DFT results

According to LAK on r2SCAN geometries, an O atom (neighbours Ga at 1.84 Å (which has 3 O), Zn at 2.07 Å (4 O), Zn at 2.12 Å (4 O), In at 2.18 Å (6 O); 2.47 Å from the defect) at an O vacancy (charge +1; the missing O was bonded to 2 In, 1 Ga and 1 Zn; nearest metals Ga at 1.7 Å, Zn at 2.0 Å, In at 2.5 Å, In at 2.9 Å and Ga at 3.2 Å) in low-density amorphous InGaZnO4 (5.53 g/cm³) (remark: a learned potential made the glass; this form is never the stable one in HSE06) has an integrated s spin density within the atom's PAW sphere of 0.005 electrons and an atomic p spin population (PAW sphere) of 0.057 electrons. According to HSE06 on r2SCAN geometries, a Ga atom (neighbours O at 1.84, 1.85, 1.89 and 1.97 Å; nearest metal In at 3.15 Å; 7.52 Å from the defect) at an O vacancy (charge +1; the missing O was bonded to 1 In, 1 Ga and 1 Zn; nearest metals Zn at 2.1 Å, In at 2.4 Å, Ga at 2.4 Å, Ga at 2.6 Å and Zn at 3.2 Å) in amorphous phase of In-Ga-Zn-O with 3:2:1 cation stoichiometry (remark: a learned potential made the glass; this form is never the stable one in HSE06) has an integrated s spin density within the atom's PAW sphere of 0.003 electrons, an atomic p spin population (PAW sphere) of 0.005 electrons and a n_d↑ − n_d↓ in the atom's PAW sphere of 0.001 electrons. According to r²SCAN, a Ga atom (neighbours O at 1.88, 1.91, 1.97 and 1.98 Å; H at 1.61 Å; nearest metal Ga at 2.83 Å; 1.61 Å from the defect) at an O vacancy holding one H (charge 0; as H on metal; the missing O was bonded to 3 Ga; nearest metals Ga at 1.7 Å, Ga at 1.8 Å, Ga at 2.1 Å, Ga at 3.4 Å and Ga at 3.4 Å) in amorphous Ga2O3 (a-Ga2O3) (remark: a learned potential made the glass; this form is never the stable one in HSE06) has an integrated s spin density within the atom's PAW sphere of 0.026 electrons, an atomic p spin population (PAW sphere) of 0.029 electrons and a n_d↑ − n_d↓ in the atom's PAW sphere of 0.007 electrons. At the HSE06 on r2SCAN geometries level, a Ga atom (neighbours O at 1.86, 1.86, 1.89 and 1.89 Å; H at 2.07 Å; nearest metal In at 2.98 Å; 2.07 Å from the defect) at interstitial H (charge 0; as H on metal; nearest metals Ga at 2.1 Å, Ga at 2.1 Å, Ga at 2.6 Å, Ga at 3.0 Å and Ga at 3.1 Å) in amorphous oxide of In and Ga in the atomic ratio 1:5 (remark: a learned potential made the glass; this form is never the stable one in HSE06) shows an integrated s spin density within the atom's PAW sphere of -0.007 electrons, an atomic p spin population (PAW sphere) of -0.003 electrons and a n_d↑ − n_d↓ in the atom's PAW sphere of 0.012 electrons. At the r²SCAN level, an H atom (neighbours Ga at 1.65 Å (which has 3 O), Ga at 1.88 Å (3 O); nearest O at 2.63 and 2.76 Å) at an O vacancy holding one H (charge 0; as H on metal; the missing O was bonded to 2 Ga and 1 Zn; nearest metals Ga at 1.7 Å, Ga at 2.0 Å, Zn at 2.2 Å, Ga at 3.3 Å and Ga at 3.3 Å) in amorphous phase of In-Ga-Zn-O with 1:4:1 cation stoichiometry (remark: a learned potential made the glass; it may ionize in a larger cell; this form is never the stable one in HSE06) shows an integrated s spin density within the atom's PAW sphere of 0.023 electrons. At the HSE06 on r2SCAN geometries level, an O atom (neighbours Zn at 1.89 Å (which has 2 O), Zn at 1.97 Å (4 O), Zn at 1.99 Å (4 O), Zn at 2.03 Å (4 O); 3.07 Å from the defect) at an O vacancy holding one H (charge 0; as H on metal; the missing O was bonded to 1 Ga and 3 Zn; nearest metals Zn at 1.8 Å, Ga at 1.9 Å, Zn at 2.2 Å, Zn at 2.7 Å and Zn at 3.5 Å) in amorphous phase of In-Ga-Zn-O with 1:3:6 cation stoichiometry (remark: a learned potential made the glass; it may ionize in a larger cell; this form is never the stable one in HSE06) shows an integrated s spin density within the atom's PAW sphere of 0.006 electrons and an atomic p spin population (PAW sphere) of 0.049 electrons. At the LAK on r2SCAN geometries level, an O atom (neighbours Zn at 1.95 Å (which has 4 O), Zn at 2.00 Å (4 O), Zn at 2.02 Å (4 O), Zn at 2.11 Å (3 O); 2.23 Å from the defect) at an O vacancy (charge +1; the missing O was bonded to 4 Zn; nearest metals Zn at 1.8 Å, Zn at 2.1 Å, Zn at 2.3 Å, Zn at 2.5 Å and Zn at 3.4 Å) in amorphous oxide of Ga and Zn in the atomic ratio 1:5 (remark: a learned potential made the glass; this form is never the stable one in HSE06) shows an integrated s spin density within the atom's PAW sphere of 0.007 electrons and an atomic p spin population (PAW sphere) of 0.041 electrons. At the r²SCAN level, an O atom (neighbours Zn at 1.99 Å (which has 4 O), Zn at 2.16 Å (5 O), In at 2.21 Å (5 O), In at 2.22 Å (6 O); 2.57 Å from the defect) with the most spin in its sphere at interstitial H (charge 0; as H on metal; nearest metals Zn at 1.7 Å, Zn at 1.7 Å, Zn at 3.3 Å, Ga at 3.4 Å and In at 3.5 Å) in amorphous phase of In-Ga-Zn-O with 1:1:4 cation stoichiometry (remark: a learned potential made the glass; the structure isn't a minimum in HSE06; this form is never the stable one in HSE06) shows an integrated s spin density within the atom's PAW sphere of 0.003 electrons and an atomic p spin population (PAW sphere) of 0.159 electrons.